Crystal  System  Functional  Remark  Result
BF3 adsorbed on low-cristobalite SiO2(101) with a surface F density of 4.9 nm⁻²  coverage 0.61 per nm², intact  RPBE-D3//r²SCAN+rVV10  not checked against measurements  adsorption energy (negative if bound) -0.16 eV
one more I atom on NiSi(111) with Ni/Si termination and 5.2 I per nm² already adsorbed  1.16 nm² cell  optB88-vdW//rev-vdW-DF2  the same calculation in rev-vdW-DF2 missed its lab check on clean surfaces; the layer rearranges into a higher form than its reference, and a lower one may exist  adsorption energy E_ads (negative = bound) -1.77 eV; adsorption energy penalty vs. the clean surface (positive = weaker binding) 1.03 eV
SiH3N(CH3)2 adsorbed on Si-terminated tetragonal MoSi2(112) precovered with 3.6 (Cp) per nm²  1.65 nm² cell  r²SCAN+rVV10//rev-vdW-DF2  the same calculation in rev-vdW-DF2 missed its lab check on clean surfaces; the search may have missed a lower arrangement of the layer  adsorption energy E_ads (negative = bound) -0.44 eV
OH adsorbate on a bare m-ZrO2(001) slab  coverage 0.93 per nm², intact  r²SCAN+rVV10  not checked against measurements; the surface is metastable, as it has a lower form; a bond of the surface opens  adsorption energy (negative if bound) -2.53 eV